First-principles data

gas-phase dissociative electron attachment e⁻ + SiPhCl2 → SiCl2⁻ + Ph by r2SCAN-D4//ωB97X-D3(BJ) (remark: not checked against measurements) => thermochemical onset at 0 K 1.20 eV
gas-phase dissociative electron attachment e⁻ + TaCl3(OEt) → TaCl3 + OEt⁻ by r2SCAN-D4//ωB97X-D3(BJ) (remark: not checked against measurements; a ground state's spin is unsure) => thermochemical onset at 0 K 2.95 eV